{"formula": "AsCe₂GaSb₄", "sg": "Cmmm, #65", "xc": "PBEsol", "energy relative to the I4mm ordering [meV/atom]": 1.003}
{"formula": "KLi2AuO2", "sg": "P1", "xc": "HSE03", "remark": "doubtful: it includes the strain energy of another functional's geometry", "energy relative to the I4mm ordering [meV/atom]": 32.15}
{"formula": "BaO₆SrTi₂", "sg": "P4/mmm, #123", "case": "P4/mmm order with 67% unlike pairs", "xc": "PBEsol", "remark": "doubtful: the cells may differ in a second way, such as a distortion that only some of them made, so their differences needn't come from the stated change", "energy relative to the I4mm ordering [meV/atom]": -1.961}
{"formula": "BiSbSr₄", "sg": "Cmmm, #65", "xc": "rev-vdW-DF2", "remark": "doubtful: it includes the strain energy of another functional's geometry", "energy relative to the I4mm ordering [meV/atom]": 0.225}